DFT results

Task: estimate the DFT (PBEsol) result for a C-on-N substitution (4-fold site) in lanthanum zirconium tantalum nitride LaZrTaN3 (P21/m, monoclinic) (site fraction 1/12).
Answer: substitution energy E_sub 2.4 eV